| Crystal | Space group | System | Theory | Theoretical smallest direct gap [eV] | observed |
|---|---|---|---|---|---|
| BiSbSe2Te | - | freestanding sheet, +1.5% biaxial strain in its plane | HSE06@PBE | 1.736 | - |
| trigonal C4GeSi3 | P3m1, No. 156 | - | optB88-vdW | 3.384 | - |
| cubic potassium bismuthide | - | - | HSE | 0.745 | - |
| hexagonal AlN2Sc | P-6m2, No. 187 | +3% shear strain between [1-100] and [0001] | GW (G0W0 from PBE) | 2.703 | - |
| Li2BiNbO6 | R-3 | - | PBE0@PBE | 3.832 | - |
| YIn4N5 | I4/mmm | on the lattice of YSc4N5 | r2SCAN+rVV10 | 1.118 | - |
| cubic CMg3Te | Pm-3m, No. 221 | -2.4% biaxial strain in the (001) plane | GW (G0W0 from PBE) | 0.914 | - |
| hexagonal ClFSr | P63/mmc, No. 194 | - | GGA-PBEsol | 5.439 | - |
| 1T-SSeSn | - | - | PBE+D3(BJ) | 1.230 | - |
| cubic BrCl3Na4 | Pm-3m, No. 221 | - | revPBE+D3(BJ) | 5.183 | - |
| tetragonal O5TiW | I4mm, No. 107 | - | HSEsol | 1.961 | - |
| ZnSO4 | F-43m | at 4.5 GPa | HSE06@PBE | 6.702 | - |
| tetragonal aluminum tantalate (AlTaO4) | I-4m2, No. 119 | - | GW (G0W0 from PBEsol) | 4.351 | - |
| rhombohedral Ca3LaO12Ta3 | R3m, No. 160 | - | HSE06@PBE | 4.915 | - |
| tetragonal AgCsO | I4/mmm, No. 139 | - | HSE | 2.728 | - |
| Zn2SSe | P3m1 | - | r2SCAN+D3(BJ) | 2.007 | - |
| monoclinic GeO4Si | P21/c, No. 14 | - | PBE0 | 5.365 | - |
| monoclinic Mg3S3Se2Zn2 | Cm, No. 8 | - | GGA-PBEsol | 2.241 | - |
| CdZnTe2 | P3m1 | -2.4% biaxial strain in the (0001) plane, other dimensions held | HSE | 1.562 | - |
| Ga5P2As2Sb | R3m | - | r²SCAN | 0.202 | - |
| B3As2Sb | P3m1 | -2.4% uniaxial strain along [0001] | HSE06@PBE | 2.144 | - |
| trigonal barium calcium tantalate (Ba3CaTa2O9) | P-3m1, No. 164 | - | HSE06@PBE | 5.267 | - |
| orthorhombic Na2O2Pt | Immm, No. 71 | +0.5% uniaxial strain along [001] | r²SCAN | 2.305 | - |
| A-type Lu2O3 | P-3m1 | +1.5% biaxial strain in the (0001) plane, other dimensions held | PBE+D3 | 3.611 | unstrained Lu2O3 (Ia-3): band gap = 5.5 eV |